- amorphous As$_{2}$Se$_{3}$ network, reaction Se-Se + HCl → Se-Cl + H-Se of one molecule with one Se-Se bond, at one 2.36 Å bond picked for a low transition state, with the attacked Se bonded to 1 Se and 1 As, and the leaving Se to 1 Se and 1 As at an angle of 99° to the bond, at the transition state: r²SCAN+rVV10 (remark: a learned potential made the glass; other bonds change too; the highest of 2 saddles; a higher saddle may lie on the way) Bader atomic charge Q of the attacked selenium centre -0.12 e, Bader charge of the leaving selenium 0.03 e, Bader effective charge of the Cl atom originating from the molecule -0.66 e, partial charge (Bader) on the transferred H 0.01 e
- amorphous GeSe$_{2}$ network, reaction Se-Se + CH3OH → Se-OCH3 + H-Se of one molecule with one Se-Se bond, at one 2.35 Å bond picked as typical, with the attacked Se bonded to 1 Se and 1 Ge, and the leaving Se to 1 Se and 1 Ge at an angle of 97° to the bond, in the product: r²SCAN+rVV10 (remark: a learned potential made the glass) Bader atomic charge Q of the attacked selenium centre 0.22 e, Bader charge of the leaving selenium -0.20 e, Bader effective charge of the O atom originating from the molecule -1.02 e, partial charge (Bader) on the transferred H -0.02 e